First-principles data

Compound	Space group	Case	Theory	Remark	¹⁷⁷Hf Fermi contact hyperfine interaction [MHz]	¹⁷⁷Hf dipolar HFC A_dip (A∥ = A_iso + 2A_dip) [MHz]
monoclinic HfO₂	P2₁/c, No. 14	H–W complex (Hᵢ–W_{Hf}), charge 0, spin 1/2, about C1 symmetry, nucleus: Hf with 7 O at 2.06 to 2.25 Å, 3.5 Å from the atom with the most spin	r2SCAN on HSE06 geometries	hardly checked against measurements for such a metal; the isotropic part lacks core polarization	8.80	-0.25